First-principles data

Calculations on interstitial O in amorphous In-Ga-Zn oxide (In:Ga:Zn = 3:1:1) (at a site where it rests at charge 0 as a peroxide ion, with O bonded to Zn at 2.01 Å, Zn at 2.01 Å, Zn at 2.09 Å, and O bonded to Zn at 1.95 Å, In at 2.42 Å, Zn at 2.46 Å) with HSE06 (relaxed in HSE06) (remark: a learned potential made the glass; not checked against measurements, and a related check on crystals missed; the RPA puts such levels lower in energy; one site in one model) yield a transition level below conduction band (0/-2) of 0.80 eV.
With DD-PBE0, we obtain for interstitial O in amorphous InGaZnO4 (cooled at 270 K/ps) (at a site where it rests at charge 0 as a peroxide ion, with O bonded to Ga at 1.95 Å, Zn at 2.02 Å, and O bonded to Zn at 1.95 Å, In at 2.15 Å) (remark: a learned potential made the glass; not checked against measurements, and a related check on crystals missed; a single hole may be bound too weakly; one site in one model) a transition level below conduction band (0/-1) of 1.02 eV, a transition level below conduction band (-1/-2) of 1.78 eV, a transition level above valence band (0/-1) of 2.48 eV and a transition level above valence band (-1/-2) of 1.72 eV.
Calculations on the N dopant at the O site of amorphous In-Zn-O with cation ratio In:Zn = 2:1 (4-fold O site, pre-defect distances 2.07/2.10 Å to Zn and 2.17/2.32 Å to In) with HSE06 (relaxed in HSE06) (remark: a learned potential made the glass; not checked against measurements, and a related check on crystals missed; the RPA puts such levels lower in energy; one site in one model) yield a transition level below conduction band (+1/-1) of 0.41 eV.
Calculations on O_i defect in amorphous In-Ga-Zn oxide, cation ratio In:Ga:Zn = 1:1:2 (site that forms a peroxide in charge state 0, with one O bonded to Zn at 1.96 Å and In at 2.16 Å and the other to Zn at 2.00 and 2.25 Å) with HISS (remark: a learned potential made the glass; not checked against measurements, and a related check on crystals missed; a single hole may be bound too weakly; one site in one model) yield a transition level below conduction band (0/-1) of 0.61 eV, a transition level below conduction band (-1/-2) of 1.89 eV, a transition level above valence band (0/-1) of 2.86 eV and a transition level above valence band (-1/-2) of 1.58 eV.